DFT results

Formula	Symmetry	System	Theory	Remark	Result
4H-SiC	P63mc	Sc on Si's site next to vanadium (V, which isn't a vacancy) on Si's site, 4H polytype, charge +1, spin 1/2, on the quasi-cubic site of Si and the quasi-cubic site of Si, about C1 symmetry, nucleus: Sc with 5 C at 2.08 to 2.94 Å, part of the defect, 2.17 Å from the atom with the most spin	PBEsol on HSE06 geometries	not checked against measurements	quadrupole coupling eQVzz/h of ⁴⁵Sc -6.80 MHz
Ge	Fd-3m	N on Ge's site at the Lomer edge dislocation, Burgers vector 1/2⟨110⟩, line along ⟨110⟩, glide plane (001), core structure: 5/7 ring, one defect per 16.1 Å of line	HSE06 on r2SCAN geometries	the same calculation in r2SCAN missed its lab check in Si; an electronic state is unsure; the crystal between the cell's cores is strongly sheared	binding energy to the dislocation (positive if they attract, Fermi level 0.05 eV above the valence band) 2.14 eV; binding energy to the dislocation (positive if they attract, Fermi level 0.14 eV above the valence band) 2.14 eV